Simulation summary

When Ti on the Ta site in tetragonal AlTa₄Si (space group I422) (1 in 16) is calculated with HSE, the energy of substitution is -0.1 eV.

When H on the O site (2-fold site) in trigonal CaBa₃Ge₂O₈ (space group P3̄m1) (1 in 16) is calculated with GGA-PBEsol, the energy of substitution is 5.4 eV.

When S on the O site (next to 1 Bi) in orthorhombic BiBa₂KO₅ (space group Immm) (1 in 20) is calculated with HSE, the energy of substitution is 1.6 eV.

We ran HSE06+D3(BJ) on Sc on the Zr site in orthorhombic zirconium pentatelluride (space group Cmcm) (1 in 6) (remark: doubtful) and found that its energy of substitution is 0.0 eV.